Calculated properties

1. clean (100) surface of TiN, bis(ethylcyclopentadienyl)ruthenium adsorbed on a full inhibitor layer of phenylphosphonic acid (bound by PhPO3H2 → PC6H6O3* + ½ H2; 4.5 per nm²), 1.78 nm² cell, gas at 10 Pa: transition-state theory on optB88-vdW//r²SCAN+rVV10 (remark: not checked against measurements; its electronic state is in doubt; with estimated vibrations) log10 of the equilibrium fractional coverage by the intact molecule, ignoring reactions (250 °C) -5.8
2. clean W(110), dicarbonyl(methylcyclopentadienyl)(nitrosyl)molybdenum adsorbed on a full inhibitor layer of aniline (bound by aniline → C6H6N* + ½ H2; 2.7 per nm²), 1.48 nm² cell, gas at 10 Pa: transition-state theory on r²SCAN+rVV10 (remark: not checked against measurements; with estimated vibrations) log10 of the equilibrium fractional coverage by the intact molecule, ignoring reactions (250 °C) -6.3
3. clean Cu(111), RuO4 adsorbed on a full inhibitor layer of butyl(dimethylamino)dimethylsilane (bound by SiMe2(nBu)(NMe2) → SiC8H20N* + ½ H2; 1.3 per nm²), 1.48 nm² cell, gas at 10 Pa: transition-state theory on optB88-vdW//r²SCAN+rVV10 (remark: not checked against measurements; with estimated vibrations) log10 of the equilibrium fractional coverage by the intact molecule, ignoring reactions (250 °C) 0.0
4. amorphous HfO2 with 6.7 OH per nm², tetraisopropoxohafnium adsorbed on a full inhibitor layer of aniline (bound by aniline + OH* → C6H6N* + H2O; 4.2 per nm²), 1.19 nm² cell, gas at 10 Pa: transition-state theory on optB88-vdW//r²SCAN+rVV10 (remark: not checked against measurements; crowded by its periodic images; one patch of a glass that a learned potential made; with estimated vibrations) log10 of the equilibrium fractional coverage by the intact molecule, ignoring reactions (250 °C) -3.6
5. H/Ru(0001) (θ = 1 ML, fcc hollows), tricarbonyl(2,3-dimethylbutadiene)ruthenium adsorbed, 1.01 nm² cell, gas at 10 Pa: transition-state theory on r²SCAN+rVV10 (remark: not checked against measurements; another reaction may be faster) log10 of the equilibrium fractional coverage by the intact molecule, ignoring reactions (250 °C) -7.6
6. amorphous SiO2 with a methylated surface, used as a model of SiOCH, having 2.8 Si-CH3 and 1.4 OH per square nanometer, H2 adsorbed on a full inhibitor layer of butanoic acid (bound by nPrCOOH + OH* → C4H7O2* + H2O; 0.7 per nm²), 1.45 nm² cell, gas at 10 Pa: transition-state theory on ωB97M-V//r²SCAN+rVV10 (remark: r2SCAN+rVV10 missed its lab check on layers' densities and losses; one patch of a glass that a learned potential made; the slab may have a lower form) log10 of the equilibrium fractional coverage by the intact molecule, ignoring reactions (250 °C) -6.7